First-principles data

rev-vdW-DF2 gives the reaction SiH2N(CH3)2* → N(CH3)2* + SiH2* on Si-terminated hexagonal MoSi2(10-11) (remark: not checked against measurements; the surface itself rearranges) a ΔEr (each adsorbed species calculated separately) of -0.05 eV.

r²SCAN+rVV10//rev-vdW-DF2 gives loss of one H atom from adsorbed CH3CHCHC to the surface, forming CH2CHCHC* and H*, on Al-terminated CuAl2(001) (θ phase) (remark: not checked against measurements) a ΔEr (each adsorbed species calculated separately) of 0.32 eV.

rev-vdW-DF2 predicts that the reaction SiCl2F* → SiCl2* + F* on Ni/Si-terminated NiSi(010) (axes b < a < c) (remark: not checked against measurements) has a ΔEr (each adsorbed species calculated separately) of -0.60 eV.

rev-vdW-DF2 on r²SCAN+rVV10 geometries predicts that the reaction Si-N + H2O → Si-OH + H-N of one molecule with one Si-N bond in hydrogenated amorphous silicon carbonitride (a-SiCN:H, 39 at.% H, Si36N22C28H54 cell) (at one 1.77 Å bond picked for a low transition state, with the attacked Si bonded to 2 N and 2 C, and the leaving N to 1 H and 2 Si at angles of 116° and 118° to the bond) (remark: the same calculation in r2SCAN+rVV10 missed its lab check on reaction energies; the glass is a bond-switching model) has an E(product) − E(empty glass) − E(free molecule) of -0.86 eV.

rev-vdW-DF2 predicts that SiHN(CH3)2(ads) → SiN(CH3)2(ads) + H(ads) on C54-TiSi2(131) (Si/Ti termination, a < b < c) (remark: not checked against measurements) has a ΔEr (each adsorbed species calculated separately) of -0.03 eV.

RPBE//rev-vdW-DF2 gives the reaction MoI* → Mo* + I* on Si-terminated Mo3Si(110) (remark: this method puts whole depositions too far uphill) a ΔEr (each adsorbed species calculated separately) of 0.89 eV.

r²SCAN+rVV10//rev-vdW-DF2 gives the reaction Pt(MeCp)* → Pt* + (MeCp)* on Si-terminated PtSi(011) (axes b < a < c) (remark: this method puts whole depositions too far uphill) a ΔEr (each adsorbed species calculated separately) of 0.36 eV.

PBE0-D3(BJ) on r²SCAN+rVV10 geometries gives the reaction Si-O + HF → Si-F + H-O of one molecule with one Si-O bond in a-Si4O5N2 (mean over 3 typical bonds) (remark: the same calculation in r2SCAN+rVV10 missed its lab check on reaction energies; a learned potential made the glass; at some sites the attacked bond doesn't fully break) an E(product) − E(empty glass) − E(free molecule) of 0.44 eV.

optB88-vdW//rev-vdW-DF2 gives MoO2(NH2)Cl2_ads + H_ads → MoO2(NH2)Cl_ads + HCl_ads on Mo2N(001) (β phase, Mo/N-terminated) (remark: this method puts whole depositions too far uphill) a ΔEr (each adsorbed species calculated separately) of 0.80 eV.

HSE06-D3(BJ)//r²SCAN+rVV10 predicts that the reaction O-H* + Hf(NEt2)4 → O-Hf(NEt2)3* + HNEt2 (first ligand exchange) on hydroxylated (101) surface of α-cristobalite SiO2, 4.9 OH nm⁻², all single silanols (1.63 nm² cell) (remark: not checked against measurements; other bonds change too) has an E_rxn (separated products vs. separated reactants) of -2.83 eV.

r²SCAN+rVV10//rev-vdW-DF2 predicts that the loss of one O atom from adsorbed CH3CO to the Co/Si-terminated CoSi2(110) surface, leaving CH3C* and O* (remark: not checked against measurements) has a ΔEr (each adsorbed species calculated separately) of -1.34 eV.

RPBE//rev-vdW-DF2 predicts that cyclo[C(CC)CHCHC(CH2)CHCH]_ads → cyclo[C(CC)CHCHC(CH)CHCH]_ads + H_ads at the ruthenium (0001) surface (remark: not checked against measurements) has a ΔEr (each adsorbed species calculated separately) of 0.07 eV.